Computed values

When the (1 0 0) surface of NaLaCd4P4 in P2/m (7.0 Å film) is calculated with DFT (PBE) (remark: doubtful: it includes the strain energy of another functional's geometry), the E_surf is 0.41 J/m^2.
We ran DFT-LDA on the (0 1 0) surface of Ga2InP2As in Imm2 (6.0 Å film) (remark: doubtful: it includes the strain energy of another functional's geometry) and found that its E_surf is 0.96 J/m^2.
When the (11-20) surface of AlGaMgO4 in R3m (4.8 Å film) is calculated with BLYP (remark: doubtful: it includes the strain energy of another functional's geometry), the E_surf is 0.73 J/m^2.
We ran DFT (PBE) on the (0 0 1) surface of rock-salt scandium antimonide in Fm-3m (8.8 Å film) and found that its E_surf is 0.54 J/m^2.